DFT results

ordered Mg0.5Hg0.5I2 [P-4m2, tetragonal] | PBE+D3 (remark: without LO-TO splitting) | highest zone-center phonon frequency: 319 cm-1
hexagonal Gd2O3 [P-3m1, trigonal], +1% biaxial strain in the (0001) plane | SevenNet-l3i5 (machine-learned potential) | energy relative to the unstrained cell: 2.276 meV/atom | mean in-plane stress, positive in tension: 2.464 GPa
ZnGaInO4 [R3m, rhombohedral] | PBE (remark: doubtful: it includes the strain energy of another functional's geometry) | formation energy: -1.56 eV/atom
TaSiC2 [P3m1, trigonal] | SevenNet-0 (machine-learned potential) (remark: without LO-TO splitting) | highest zone-center phonon frequency: 829 cm-1